Calculated properties

Formula & Symmetry & Case & Functional & Remark & Surface energy [J/m2] \\
\hline
Ta5W & Cmmm & (010) surface, 20.8 Å film & PET-OMAD-S (machine-learned potential) & - & 2.54 \\
Ca2GaSi & Amm2 & (110) surface, 8.9 Å film & LDA & doubtful: it includes the strain energy of another functional's geometry & 0.95 \\
Ni5Ge & C2/m & (100) surface, 11.0 Å film & r2SCAN+rVV10 & doubtful: it includes the strain energy of another functional's geometry & 2.66 \\
Mn$_2$FeAl$_3$(110) slab & No. 123 & thickness t = 4.0 Å & r2SCAN & doubtful: it includes the strain energy of another functional's geometry & 1.58 \\